Calculated properties

Sr₂TiSnO₆ [P4/mcc, #124] by rigid-ion Morse (force field) (remark: doubtful) → energy per atom referenced to the I4/m atomic arrangement 3.753 meV atom⁻¹
Sr2GaTaO6 [P4/mbm] by r2SCAN (remark: doubtful: it includes the strain energy of another functional's geometry) → energy per atom referenced to the I4/m atomic arrangement 25.25 meV atom⁻¹
Sr₂ZrSnO₆ [P4/mcc, #124] by HSE03 (remark: doubtful: it includes the strain energy of another functional's geometry) → energy per atom referenced to the I4/m atomic arrangement 7.811 meV atom⁻¹
Sr₂HfTiO₆ [P4/mbm, #127] by PBEsol+U (remark: doubtful: it includes the strain energy of another functional's geometry) → energy per atom referenced to the I4/m atomic arrangement 2.125 meV atom⁻¹